phosphorus substituted on a Si site at the CSL interface between C54-type TiSi$_2$(001) and bcc Ta(110), substituting for Si 3.2 Å from the interface plane, one solute atom per 1.18 nm², matched at 6:15 surface cells, rotated by 10.7°, Ta strained by 1.6% and 0.2%, with a the shortest axis and c the longest / DFT-r2SCAN (remark: not checked against measurements; an idealized interface, with no sites tried inside the Ta) / energy of the segregated solute minus that of the solute on a substitutional site in bulk TiSi$_2$: -0.21 eV
Zr substitution for Ti at the (113) TB of C54 TiSi$_2$, on the Ti site 3.5 Å from the boundary plane, 1 solute atom per 0.72 nm², a < b < c setting / DFT-r2SCAN (remark: not checked against measurements) / energy of the segregated solute minus that of the solute on a substitutional site in bulk TiSi$_2$: 0.02 eV
Mn substituting for Ti at the coincidence interface of C54 TiSi2(001) with Ti-terminated TiN(111), substituting on the most compressed Ti site, one solute atom per 1.38 nm², matched at 7:19 surface cells, rotated by 4.2°, TiN strained by -3.1% and -3.6%, with a the shortest axis and c the longest / DFT-r2SCAN (remark: not checked against measurements; an idealized interface, with no sites tried inside the TiN; the host has moments that may be an artifact; the interface was relaxed in a higher electronic state) / energy of the segregated solute minus that of the solute on a substitutional site in bulk TiSi$_2$: -0.30 eV
W substituting for Si at the coincidence interface of C54 TiSi2(001) with two sheets of graphene, substituting on the most compressed Si site, one solute atom per 0.59 nm², matched at 1:4 surface cells, rotated by 0.1°, graphene strained by -2.8% and -3.4%, with a the shortest axis and c the longest / r2SCAN+rVV10 (remark: not checked against measurements; an idealized interface, with no sites tried inside the graphene) / energy of the segregated solute minus that of the solute on a substitutional site in bulk TiSi$_2$: -0.67 eV
Mn_Ti at the coincidence-site interface between C54 TiSi$_2$(001) and 3C-SiC(111) terminated by Si, substituting on the most compressed Ti site, one solute atom per 0.59 nm², matched at 3:7 surface cells, rotated by 10.7°, SiC strained by 1.6% and 1%, with a the shortest axis and c the longest / DFT-r2SCAN (remark: not checked against measurements; an idealized interface, with no sites tried inside the SiC) / energy of the segregated solute minus that of the solute on a substitutional site in bulk TiSi$_2$: -0.03 eV
As in place of Si at the coincidence-lattice heterointerface of C54 TiSi$_2$(001) and N-terminated wurtzite AlN(000$\bar{1}$), 0.79 nm² per solute atom, 4:9 coincidence of surface unit cells, 0.1° in-plane rotation, strain in AlN of 2.5% and 1.9%, a-axis shortest and c-axis longest / RPBE (remark: not checked against measurements; an idealized interface, with no sites tried inside the AlN) / E$_{seg}$,min (from a substitutional site in bulk TiSi$_2$, negative if bound): -0.26 eV